formula, space group, case, functional, remark, result
"TiN(111), with a full layer of O in the places of the next N, and H on one O in three", -, "reaction C5H13O2Si* + H* → C3H8 + C2H6O2Si* at a full inhibitor layer of trimethoxy(propyl)silane (bound by Si(nPr)(OMe)3 + H* → SiC5H13O2* + CH4O; 1.8 per nm²), 1.62 nm² cell", rev-vdW-DF2//r²SCAN+rVV10, r2SCAN+rVV10 missed its lab check on layers' densities and losses, reaction energy to the separated products 0.49 eV
rs-AlN with 25 cation% Mg and 25 cation% Zr, -, "fully relaxed, single Al₂₄Mg₁₂Zr₁₂N₄₈ SQS", LDA, not checked against measurements, a 4.256 Å
a-SiO₂ (4.1 OH/nm²), -, "reaction [C5H9O2]* + HfCl4 → Cl* + [C5H9O2]HfCl3 at a full inhibitor layer of pivalic acid (bound by tBuCOOH + OH* → C5H9O2* + H2O; 2.8 per nm²), less one molecule per cell,, 10 Pa gas pressure, 1.45 nm² cell", transition-state theory on optB88-vdW//r²SCAN+rVV10, not checked against measurements; one patch of a glass that a learned potential made; the slab has a lower form; with estimated vibrations, log10[k(250 °C)/s⁻¹] for the adsorbed precursor state reacting -2.1
Ni(CO)4 adsorbed on Ni/Si-terminated NiSi(111), -, -, rev-vdW-DF2, "some starts fell apart, so it may be short-lived", d_max(C-O) within the adsorbate 1.43 Å
Cu(111) (clean surface), -, "reaction HfCl4 → HfCl3* + Cl* at a full inhibitor layer of (dimethylamino)dimethyl(octyl)silane (bound by SiMe2(nOct)(NMe2) → SiC12H28N* + ½ H2; 1.3 per nm²), less one molecule per cell,, 10 Pa gas pressure, 1.48 nm² cell", transition-state theory on rev-vdW-DF2//r²SCAN+rVV10, not checked against measurements; with estimated vibrations, "Arrhenius activation energy Ea with the adsorbed state as initial state, T = 250 °C 0.26 eV; log10[k(250 °C)/s⁻¹] for the adsorbed precursor state reacting 10.6; log10 of the back-reaction rate constant in s⁻¹ at 250 °C 12.1; log10(forward TOF / s⁻¹) at 250 °C, without the back reaction 4.1"
the gas-phase dissociation GeCl2(OtBu) → GeCl(OtBu) + Cl, -, -, r²SCAN-D4//ωB97X-D3(BJ), not checked against measurements, BDE at 0 K 2.11 eV
a shorted capacitor of wurtzite AlN (0001) between MoO2-ended SrMoO3(001) electrodes, -, "8 cation planes thick, cubic perovskite SrMoO3 strained to fit the film, single domain", RPBE on r²SCAN+rVV10 geometries, not checked against measurements; an electrode reconstructed; an interface reacted; sensitive to spin, out-of-plane electric field in the film (negative when opposite to the polarization) -7.1 MV/cm
diamond-cubic Ge, -, "nearest-neighbor Hᵢ–As_{Ge} pair, at the measured lattice, charge 0, atom: Ge with 3 Ge at 2.44 to 2.46 Å and 1 As at 2.47 Å, 2.5 Å from the defect", r²SCAN ΔSCF, such values missed their lab check; one k-point can split like atoms by about 0.3 eV, "Ge 2p core-level shift relative to the perfect crystal 0.18 eV; Ge 2p BE shift due to initial-state effects, relative to the perfect lattice 0.17 eV; final-state contribution to the Ge 2p core-level shift relative to the perfect crystal 0.01 eV"
"Ge(OMe)4 adsorbed on hydroxylated α-Al2O3(0001), with 15.3 bridging OH per nm²", -, "coverage 0.73 × 10¹⁴ cm⁻², molecular state", HSE06-D3//r²SCAN+rVV10, not checked against measurements, "energy of adsorption, negative when adsorption is favorable -1.03 eV"
gaseous WFCl, -, name: chlorofluorotungsten, ωB97M-V//ωB97X-D3(BJ), a ground state's spin is unsure, energy change of the cation on relaxation from the neutral geometry -0.12 eV; energy change on structural relaxation of the anion after vertical electron attachment -0.24 eV
reaction Ta(N(CH3)2)5(NH2)* → Ta(N(CH3)2)4(NH2)* + N(CH3)2* on N-terminated ε-TaN(10-11), -, -, rev-vdW-DF2, -, "r(Ta···N) of the scissile bond in the transition structure 3.06 Å; magnitude of the TS imaginary frequency with the slab atoms held fixed 58 1/cm; Q_ads^TS (Bader, net) -0.62 e; ΔZPE‡ (forward) 0.00 eV"
clean C54-TiSi₂(001), -, "reaction Hf(NMe2)4 → Hf(NMe2)3* + NMe2* (Hf(NMe2)4 = tetrakis(dimethylamido)hafnium), cell footprint 1.57 nm²", r²SCAN+rVV10, the slab has a lower form, Hf–N separation at the saddle point for the bond that breaks 3.11 Å; lower bound on ν_imag of the transition state 64 1/cm
the reaction Al(CH3CH(CH2)CH3)2(Cp)* → Al(CH3CH(CH2)CH3)(Cp)* + CH3CH(CH2)CH3* on Al-terminated θ-CuAl2(001), -, -, harmonic transition-state theory on r²SCAN+rVV10//rev-vdW-DF2, the same calculation in rev-vdW-DF2 missed its lab check on barriers, log10 kf(200 °C) in s⁻¹ 8.0; log10 kf(300 °C) in s⁻¹ 9.0; log10 kf(400 °C) in s⁻¹ 9.6; base-10 logarithm of the reactive sticking coefficient at 300 °C -0.1
Ga₂O₃ (amorphous), -, "O atom (neighbours Ga at 1.86 Å (which has 5 O), Ga at 1.87 Å (4 O), Ga at 1.90 Å (4 O); 2.38 Å from the defect) at an O vacancy holding one H (charge +1; as H on metal; the missing O was bonded to 4 Ga; nearest metals Ga at 1.8 Å, Ga at 2.1 Å, Ga at 2.2 Å, Ga at 2.3 Å and Ga at 3.4 Å)", HSE06 on r²SCAN geometries, such values missed their lab check; a learned potential made the glass, nuclear quadrupole coupling constant C_Q of ¹⁷O 7.54 MHz; electric-field-gradient (EFG) asymmetry η 0.12
organosilicate glass (SiCOH) with 25% of its bridges as Si-CH₂-Si (Si₃₂C₁₆O₄₈H₃₂ model), -, "reaction Si-O + HF → Si-F + H-O of one molecule with one Si-O bond, one bond chosen for product stability, 1.62 Å long, coordination 4 O at the attacked Si and 2 Si at the leaving O, angle at that O 162°", rev-vdW-DF2 on r²SCAN+rVV10 geometries, "barely checked against measurements; the glass is a bond-switching model; probably about 0.2 eV too low, to judge by coupled cluster on molecules", transition-state energy relative to the gas-phase molecule and pristine glass 0.57 eV; activation energy Ea from the lowest-energy pre-reaction state at the bond 0.88 eV
"In-Ga-Zn oxide (amorphous, 2:1:3 metal atomic ratio)", -, "Zn atom (bonded to 4 O at 1.92 to 2.05 Å), melt-quench model no. 1, without defects", r2SCAN, such values missed their lab check; a learned potential made the glass, ⁶⁷Zn NQCC (C_Q) 21.4 MHz; electric-field-gradient (EFG) asymmetry η 0.87
ZrO₂ (polar orthorhombic Pca2₁) doped with Y on 6.25% of the cation sublattice and charge-balanced by vacancies on 1.56% of O sites, -, "Zr₃₀Y₂O₆₃ SQS supercell, one configuration, matched to the polar phase's (001) plane at +1% biaxial strain, own lowest-energy orientation", r²SCAN+rVV10, -, mean net Bader charge of Y 2.24 e; mean net Bader charge of Zr 2.69 e; mean net Bader charge of O -1.35 e
V_O in a-InGaZnO₄, -, "Fermi level at the conduction band edge, relative to ½O₂", r2SCAN, a learned potential made the glass; not checked against measurements, "σEf at the most stable site, over samples, q = +2 0.17 eV; σEf at the most stable site, over samples, q = 0 0.16 eV"
Si(100) (2×1) reconstructed surface with every dimer atom capped by one H, -, "reaction Si-H* + Si2Cl6 → Si-Cl* + SiH(SiCl3)Cl2, cell footprint 1.18 nm²", optB88-vdW//r²SCAN+rVV10, not checked against measurements, E(adsorbed products) − E(separated reactants) -0.56 eV; overall energy change of reaction from isolated reactants to isolated products -0.04 eV; reaction energy for desorption of the gaseous product 0.52 eV
amorphous oxide of In and Ga in the atomic ratio 1:2, -, "O atom (bonded to 3 Ga at 1.84 to 1.95 Å), melt-quench model no. 1, without defects", r²SCAN with semicore states, such values missed their lab check; a learned potential made the glass, nuclear quadrupole coupling constant C_Q of ¹⁷O 6.63 MHz
monoclinic HfO2, P21/c, "Ir on Hf's site, net spin 0 μB at charge +1 and 1 μB at charge 0", HSE06, the spin is unsure; a lower electronic state was found; such values missed their lab check, photoluminescence linewidth at 0 K for recombination of a conduction-band electron with the defect in charge state +1 0.55 eV
bare Pt(111), -, "one impact of a neutral 6.8 eV Xe atom, incident at 30° from the normal, on a line that passes 0.83 Å from Pt at the top and 1.94 Å from Pt at the top, slab at 0 K", r²SCAN molecular dynamics, "one trajectory, not a mean", kinetic energy of the remaining atoms at the end of the simulation (390 fs) 1.98 eV; final ΔE_pot (t = 390 fs) 1.25 eV; accumulated damping loss E_damp to the surrounding solid at the last time step (t = 390 fs) 1.30 eV
clean (110) surface of W, -, "reaction RuO4 → RuO3* + O* (dissociative adsorption), cell cross-section 1.13 nm² parallel to the surface", RPBE//r²SCAN+rVV10, not checked against measurements; other bonds change too, reaction energy from separated reactants to product -6.97 eV
gas-phase reaction [InCl2(OAc)]2 → 2 InCl2(OAc), -, -, ωB97M-V//PBE0-D3(BJ), not checked against measurements, ΔH_diss at 298 K 107.6 kJ/mol; ΔGr at 298 K and 1 bar 52 kJ/mol; ΔGr at 500 K and 1 bar 11 kJ/mol; ΔGr at 700 K and 1 bar -28 kJ/mol